Simulation summary

EuGe2-type CaSi2, -1.5% biaxial strain in the (11-20) plane; GGA-PBEsol; lowest optical phonon at the zone centre (negative if imaginary) 189.6 cm⁻¹